{"compound": "gaseous Mo(SiH3O)(OH)Br2", "method": "PW6B95-D3(BJ)//ωB97X-D3(BJ)", "remark": "the singlet is spin-contaminated, so the true gap may be twice this", "energy of the singlet relative to the triplet [kJ/mol]": 31.1}
{"compound": "free-standing brookite TiO2 nanosheet with (100) faces and 6 cation layers", "system": "top and bottom surfaces each with 1 HCl added per 28 Å², Miller indices of the 9.2 × 5.4 × 5.1 Å cell", "method": "HSE06 on r2SCAN+rVV10 geometries", "remark": "not checked against measurements", "surface energy (mean of both faces, relative to the crystal and free HCl at 0 K) [J/m2]": 0.4, "energy change from the bare film (per HCl taken up, negative if favorable) [eV]": -1.075}
{"compound": "Pca2₁ HfO2 with 6.25% Y on cation sites and 3.12% F on anion sites", "system": "unstressed, a single quasi-random Hf30Y2O62F2 supercell, uniform P reversal in which polar and spacer layers trade places", "method": "HSE06 on r2SCAN+rVV10 geometries", "remark": "not checked against measurements; may be too low, as this method's own top may lie elsewhere; another path to the same state is lower", "switching barrier [meV per formula unit]": 60.7}
{"compound": "Pca2₁ Hf0.5Zr0.5O2 with 6.25% La on cation sites, compensated by vacancies on 1.56% of O sites", "system": "lattice-matched to the polar phase's (111) plane under +2% biaxial strain, own minimum-energy orientation, cation disorder from a single Hf15Zr15La2O63 SQS", "method": "DFT-PBEsol", "remark": "not checked against measurements", "shortest edge of the pseudocubic cell [Å]": 5.104, "middle edge of the pseudocubic cell [Å]": 5.133, "longest edge of the pseudocubic cell [Å]": 5.312}
{"compound": "reduced-density amorphous InGaZnO4 (ρ = 5.24 g cm⁻³)", "system": "Ga atom (bonded to 4 O; 3.98 Å from the defect) at interstitial H (charge +1; as a hydroxyl; nearest metals Ga at 2.4 Å, Ga at 2.5 Å, Zn at 2.9 Å, Zn at 3.1 Å and Ga at 3.2 Å)", "method": "HSE06 on r2SCAN geometries", "remark": "such values missed their lab check; a learned potential made the glass", "quadrupole coupling C_Q of ⁷¹Ga [MHz]": -35.8}
{"compound": "MgO with the sodium chloride structure", "system": "-2% biaxially strained (001) film, I4/mmm structure, pseudo-cubic axes a ≤ b, single-domain fixed-strain response at 0 K", "method": "r2SCAN+rVV10 with PBEsol's Born charges and ε∞", "remark": "not checked against measurements; r2SCAN+rVV10 misses the rise in permittivity seen in real (Be,Mg)O films", "permittivity between fields of ±1 MV/cm (normal to the film)": 11.7, "polarization induced by 1 MV/cm (normal to the film) [μC/cm²]": 0.94, "energy density stored at 1 MV/cm (normal to the film) [J/cm³]": 0.47}
{"compound": "3C-SiC", "space_group": "F-43m", "system": "interstitial Au, charge +1, no free-carrier scattering, 1e20 defects/cm³", "method": "r2SCAN + T-matrix and Boltzmann transport", "remark": "this method missed its lab check on dopants that give free carriers; the defect's scattering is probably a little low", "lattice thermal conductivity at 200 K [W/(m K)]": 151, "lattice thermal conductivity at 400 K [W/(m K)]": 113, "lattice thermal conductivity at 600 K [W/(m K)]": 90.0}
{"compound": "CoSi", "space_group": "P213, no. 198", "system": "sulfur displaced off-center from the cobalt lattice site", "method": "RPBE + defect scattering theory", "remark": "not checked against measurements; only the initial slope, as a whole at.% may add far less; may not be converged with the cell's size", "residual resistivity in the dilute limit [μΩ cm per at.%]": 1230}
{"compound": "a 3-atom Co cluster on TiN(111), with a full layer of O in the places of the next N", "system": "lowest form found, unreacted with the surface", "method": "r2SCAN+rVV10", "remark": "this method missed its lab check; rests on an intact structure that is metastable against reacting with the surface; an idealized termination; the reference is hcp Co, though this method puts fcc lower", "energy per atom relative to the bulk metal [eV]": 2.07}
{"compound": "monoclinic HfO2", "space_group": "P21/c, no. 14", "system": "Fe-for-Hf substitution, μ_tot(q = -1) = 5 μB, μ_tot(q = -2) = 4 μB", "method": "DFT-HSE06", "remark": "such barriers missed their lab check, and real ones can be far lower", "Marcus capture barrier (electron capture at charge -1) [eV]": 0.39}
{"compound": "gas-phase reaction Ru(C2H5)Cp(CO)2 + SiH(OSiH3)3 → Ru(Si(OSiH3)3)Cp(CO)2 + C2H6", "system": "second reactant: a molecular model of a hydride; surface modeled: silica", "method": "ωB97X-D3(BJ)", "Ru-Si distance (new bond in the first product) [Å]": 2.31, "Ru-Si Mayer bond order (new bond in the first product)": 0.93, "Hirshfeld charge on the Ru in the first product [e]": 0.26, "H-C distance (new bond in the second product) [Å]": 1.10, "H-C Mayer bond order (new bond in the second product)": 0.98}
{"compound": "an O vacancy near the interface of HfO2/SiO2 on Si(001)", "system": "2.1 Å into the amorphous SiO2 from interface 3, the second interface of SiO2 with HfO2, total charge 0, reaction: Si-Si + H2 → Si-H + H-Si", "method": "r2SCAN + harmonic transition-state theory", "remark": "one path at one site in one model; only H's modes are counted; no tunnelling; not checked against measurements", "kinetic isotope effect on the forward rate, hydrogen over deuterium (at 125 °C)": 1.7, "kinetic isotope effect on the forward rate, hydrogen over deuterium (at 400 °C)": 1.8, "kinetic isotope effect on the reverse rate, hydrogen over deuterium (at 125 °C)": 2.5, "kinetic isotope effect on the reverse rate, hydrogen over deuterium (at 400 °C)": 1.8}
{"compound": "amorphous SiCN:H with a hydrogen content of 39 at.% (simulation cell Si36N22C28H54)", "system": "reaction Si-CH3 + H2S → Si-SH + CH4 of one molecule with one Si-CH3 bond, average of 3 typical bonds", "method": "PBE0-D3(BJ) on r2SCAN+rVV10 geometries", "remark": "the same calculation in r2SCAN+rVV10 missed its lab check on reaction energies; the glass is a bond-switching model", "reaction energy (from the free gas and the empty glass, with the by-product removed to the gas, negative if favourable) [eV]": -0.88}
{"compound": "clean (0001)-oriented ruthenium surface", "system": "one impact of a neutral 25 eV Cl atom, normal incidence, aimed 0.1 Å from the topmost Ru atom, impact parameters 0.10 Å to top-layer Ru and 1.48 Å to Ru lying 2.0 Å below the top, slab temperature 0 K", "method": "r2SCAN molecular dynamics", "remark": "one trajectory, not a mean", "kinetic energy of the atoms that stay (at the run's end, after 141 fs) [eV]": 5.94, "gain in potential energy (at the run's end, after 141 fs) [eV]": 12.55, "energy carried off by the damping that stands for the surrounding solid (at the run's end, after 141 fs) [eV]": 1.09}
{"compound": "Mo (110), bare", "system": "reaction [CH3S]* + Mo(CO)6 → [CH3S]Mo(CO)5* + CO at a full inhibitor layer of methanethiol (bound by MeSH → CH3S* + ½ H2; 7.8 per nm²), slab cell with a surface area of 1.54 nm²", "method": "rev-vdW-DF2//r2SCAN+rVV10", "remark": "not checked against measurements; from a constrained structure, not a true saddle", "transition-state energy (relative to the separated reactants) [eV]": 1.83, "activation barrier (from the adsorbed state) [eV]": 2.20}
{"compound": "MoOCl4 adsorbed on bare RuAl(110)", "system": "coverage 1.00 per nm², intact", "method": "r2SCAN+rVV10", "remark": "at best metastable, as a reacted form is lower in r2SCAN+rVV10", "shortest bond from adsorbate Mo to surface Ru [Å]": 2.78, "shortest bond from adsorbate Mo to surface Al [Å]": 2.63, "shortest bond from adsorbate Cl to surface Ru [Å]": 2.43, "shortest bond from adsorbate O to surface Ru [Å]": 2.06, "shortest bond from adsorbate O to surface Al [Å]": 1.89, "largest change in Mo-Cl bond length on adsorption [Å]": 0.361}
{"compound": "bare GaN(10-10)", "system": "N atom (in C6H18HfN3; bonded to 2 C and Hf) of the adsorbed product of the step Hf(NMe2)4 → Hf(NMe2)3* + NMe2*, coverage 1.01 per nm²", "method": "r2SCAN+rVV10", "remark": "the product may have lower forms", "shortest bond length N-C [Å]": 1.44, "longest bond length N-C [Å]": 1.45, "bond length N-Hf [Å]": 2.07, "height above the adsorbate-free surface's top heavy atom [Å]": 3.6}
{"compound": "otherwise H-covered Si(001)-2×1", "system": "reaction SiCl3* + H* → SiCl2* + HCl(g) (elimination from an adsorbed fragment; the group's Cl leaves with the other site's H, and its Si atom bonds to that site) at the two atoms of one dimer (Ge-SiCl3 and Ge-H), 2.36 nm² cell", "method": "HSE06-D3(BJ)//r2SCAN+rVV10", "remark": "not checked against measurements", "activation barrier [eV]": 2.85, "reverse barrier (from the adsorbed products) [eV]": 0.94}
{"compound": "Al(111)/w-AlN(0001)/Al(111) capacitor in short circuit", "system": "10 cation planes thick, fcc Al strained to fit the film, abrupt single-domain model, at the interface that the polarization points away from", "method": "r2SCAN+rVV10", "remark": "not checked against measurements; an electrode reconstructed", "areal density of contacts from the film's N to the electrode's Al [per nm²]": 12.0, "shortest length of contacts from the film's N to the electrode's Al [Å]": 1.91, "mean length of contacts from the film's N to the electrode's Al [Å]": 1.93, "areal density of contacts from the film's Al to the electrode's Al [per nm²]": 1.7, "shortest length of contacts from the film's Al to the electrode's Al [Å]": 2.90, "mean length of contacts from the film's Al to the electrode's Al [Å]": 2.90}
{"compound": "gas-phase reaction BCl2(OEt) → BCl2(OH) + C2H4", "method": "PBE0-D3(BJ)", "remark": "not checked against measurements", "reaction enthalpy at 298 K [kJ/mol]": 75.0, "reaction entropy at 298 K and 1 bar [J/(mol K)]": 153}
{"compound": "zinc-blende InP", "system": "indium–phosphorus divacancy, charge-state-specific ground-state geometry", "method": "DD-r2SCAN", "transition level above valence band (0/-2) [eV]": 0.88, "pressure coefficient of the transition level's height above the valence band (0/-2) [meV/GPa]": -90, "pressure coefficient of the transition level's depth below the conduction band (0/-2) [meV/GPa]": 177}
{"compound": "an α-In2Se3-type monolayer of Ga2S3", "system": "at -2% biaxial strain, uniform polarization reversal at fixed lattice", "method": "DFT-PBEsol", "remark": "not checked against measurements", "switching barrier [meV per 5-atom cell]": 99.86}
{"compound": "a-Al2O3 with 7.2 OH groups per nm² after chemisorption of Ru(DMBD)(CO)3 as Ru(DMBD)(CO)2* with loss of CO", "system": "H2 adsorbed, slab cell with a surface area of 1.11 nm²", "method": "r2SCAN+rVV10", "remark": "one patch of a glass that a learned potential made; the slab has a lower form", "shortest distance from the molecule's H to the surface's H [Å]": 2.42, "net Bader charge of the adsorbed molecule [e]": 0.00}
{"compound": "wurtzite ZnO co-doped with Na (4.17% of cation sites) and Al (4.17% of cation sites)", "system": "cell and ions relaxed to zero stress, one Zn44Na2Al2O48 SQS cell, single ferroelectric domain", "method": "DFT-r2SCAN", "remark": "not checked against measurements", "piezoelectric constant e33 [C/m²]": 1.23, "piezoelectric constant e31 [C/m²]": -0.61, "piezoelectric constant e15 [C/m²]": -0.48, "piezoelectric constant e31,f of a clamped film [C/m²]": -1.24}
{"compound": "reactant complex of the gas-phase reaction Si(CH3)3(N(CH3)2) + Si(OH)3(Si(OH)3) → Si(CH3)3(Si(OH)3) + Si(OH)3(N(CH3)2)", "system": "singlet; second reactant: a molecular model of an oxygen vacancy, which is an Si-Si bond; surface modeled: silica", "method": "ωB97M-V//ωB97X-D3(BJ)", "remark": "not checked against measurements", "enthalpy at 298 K relative to the separated reactants [kJ/mol]": -46.2}
{"compound": "Mo(110)–amorphous Al2O3–Mo(110) junction with O added at an areal density of 6.2 nm⁻²", "system": "added Nb atom (bonded to 5 O at 2.02 to 2.15 Å and 1 Mo at 3.13 Å; 2.1 Å into the amorphous Al2O3 from the electrode's outer plane) at Nb on Al's site (2.1 Å into the amorphous Al2O3 from the electrode's outer plane) in a stack", "method": "PBEsol ΔSCF on r2SCAN geometries", "remark": "atoms' shifts narrowly missed their lab check; one small model of the interface; the stack has a lower, rebuilt form; a final state screened by an electron from the metal, up to 1 eV under the poorly screened one; the oxide's binding energies are probably too high", "difference of the Nb 3d binding energy from that of gaseous NbF5 (the solid's counted from the Fermi level, and the gas's from the vacuum level) [eV]": -12.43}
{"compound": "beta-Si3N4", "space_group": "P63/m, no. 176", "system": "Mn-for-Si substitution, μ_tot(q = +1) = 2 μB, μ_tot(q = 0) = 3 μB", "method": "DFT-HSE06", "remark": "such energies were too low in their lab check", "vertical emission energy if radiative (electron capture at charge +1) [eV]": 4.31, "vertical photoionization energy (hole release from charge +1) [eV]": 1.46}
{"compound": "amorphous In-Zn oxide (In:Zn = 1:3)", "system": "O atom (neighbours Zn at 1.93 Å (which has 4 O), Zn at 1.95 Å (3 O), Zn at 1.95 Å (3 O), In at 2.22 Å (5 O); 2.48 Å from the defect) at an O vacancy (charge +1; the missing O was bonded to 1 In and 3 Zn; nearest metals Zn at 2.0 Å, Zn at 2.2 Å, In at 2.4 Å, Zn at 2.8 Å and Zn at 3.4 Å)", "method": "HSE06 on r2SCAN geometries", "remark": "not checked against measurements; a learned potential made the glass; it may ionize in a larger cell; this form is never the stable one in HSE06", "isotropic ¹⁷O hyperfine coupling [MHz]": -85.0, "principal ¹⁷O hyperfine value (smallest in size) [MHz]": -73.0, "principal ¹⁷O hyperfine value (middle in size) [MHz]": -74.0, "principal ¹⁷O hyperfine value (largest in size) [MHz]": -106}
{"compound": "MgZnO2", "space_group": "Pmc21", "system": "Hf on Zn's site, an ordered alloy", "method": "DD-RSH-CAM", "remark": "this charge state isn't settled", "distance from the Hf atom to its nearest neighbour, O (charge +2) [Å]": 1.96, "displacement of the Hf atom from the lattice site (charge +2) [Å]": 0.10}
{"compound": "Y5Ge4", "space_group": "Cmce, no. 64", "system": "r2SCAN-relaxed structure, b < c < a", "method": "r2SCAN+SOC + Boltzmann transport with a constant relaxation time", "remark": "the same calculation in r2SCAN missed its lab check on Hall coefficients for a constant mean free path; so anisotropic that a polycrystal's value can lie far from the mean", "ordinary weak-field Hall coefficient at 295 K (negative if electron-like) (field along a) [×10⁻¹⁰ m³/C]": 15.7, "ordinary weak-field Hall coefficient at 295 K (negative if electron-like) (field along b) [×10⁻¹⁰ m³/C]": 2.79, "ordinary weak-field Hall coefficient at 295 K (negative if electron-like) (field along c) [×10⁻¹⁰ m³/C]": 7.74, "ordinary weak-field Hall coefficient at 295 K (negative if electron-like) (averaged over directions) [×10⁻¹⁰ m³/C]": 8.76}
{"compound": "In2O3 in the amorphous state", "system": "In atom (with a share of the trapped electrons; neighbours O at 2.12, 2.16, 2.21, 2.35 and 2.63 Å; nearest metal In at 3.11 Å; 2.0 Å from the defect) at an O vacancy (charge 0; the missing O was bonded to 4 In; nearest metals In at 2.0 Å, In at 2.0 Å, In at 2.4 Å, In at 2.7 Å and In at 4.0 Å)", "method": "LAK ΔSCF on r2SCAN geometries", "remark": "not checked against measurements; a learned potential made the glass; it may ionize in a larger cell", "core-level In 3d binding-energy shift (relative to its element's mean in the defect-free film) [eV]": -0.40}
{"compound": "Si(100)-(2×1), with one F on each dimer atom", "system": "etch step (*Si)2CF2 + HF(g) → (*Si)CHF2 + *SiF (HF breaking the C-Si back bond; once the site has reacted with 1 F2; C in place of the reacting Si atom), 1.18 nm² cell", "method": "rev-vdW-DF2//r2SCAN+rVV10", "remark": "r2SCAN+rVV10 missed its lab check on barriers", "activation barrier (from the adsorbed state) [eV]": 1.96, "transition-state energy (relative to the separated reactants) [eV]": 1.70, "reverse barrier [eV]": 2.72, "overall barrier (largest rise from any state to a later one) [eV]": 1.96}